DFT results

We ran DD-RSH-CAM on the Co_Pb defect in galena (PbS) (Fm-3m, cubic) and found that its d_min(Co–S), q = 0 is 2.45 Å and its off-center displacement of Co (charge state 0) is 0.52 Å.

When a silicon vacancy close to the Si(001)/Si4O5N2 interface (d = 0.6 Å into Si from interface 2, site coordinated by 2 O and 2 Si atoms) is calculated with HISS (remark: one site in one model; one charge is only metastable; includes a wider rearrangement of the stack; the carrier is trapped on other atoms nearby; the same calculation in HSE06 missed its lab check), the trap energy E_T − E_V for the +1/0 transition, referenced to the Si valence band is -0.16 eV.

When an H atom (neighbours Ga at 1.65 Å (which has 3 O), Zn at 1.76 Å (3 O); nearest O at 2.59 and 2.68 Å) at an O vacancy holding one H (charge 0; as H on metal; the missing O was bonded to 2 Ga and 1 Zn; nearest metals Zn at 1.7 Å, Ga at 1.9 Å, Ga at 1.9 Å, Ga at 3.1 Å and Zn at 3.3 Å) in amorphous In-Ga-Zn oxide (In:Ga:Zn = 1:2:1) is calculated with HSE06 on r2SCAN geometries (remark: a learned potential made the glass; it may ionize in a larger cell; this form is never the stable one in HSE06), the s-channel spin population in the atom's projector augmented-wave sphere is 0.032 electrons.

We ran optB88-vdW//rev-vdW-DF2 on *RuF2 + *H → *RuF + *HF on the mixed Al/Ru-terminated RuAl(110) surface (remark: this method puts whole depositions too far uphill) and found that its energy change of the surface reaction, each species adsorbed on its own is 1.21 eV.